First-principles data

(101̄0) Sc₂C surface (space group P3̄m1, no. 164), 8.5-Å-thick slab
functional: r²SCAN
mean nearest-neighbor separation: 2.218 Å
film thickness measured between the outermost atomic centers: 7.201 Å
shortest nearest-neighbor distance: 2.157 Å

BaMnCoP₂, slab cut parallel to the (100) plane, t ≈ 8 Å, outermost Mn atoms replaced with Ti
functional: PBEsol
mean nearest-neighbor separation: 2.395 Å
thickness between the outermost atoms: 6.218 Å
shortest interatomic distance between a substituted site and the remainder of the film: 2.321 Å